## benitoite-type SnBaSi3O9
r²SCANh, of the electrons alone, at long wavelengths results
birefringence: 0.019
refractive index: 1.639
experiment: refractive index = 1.685 (pabstite, at 589 nm, in the basal plane)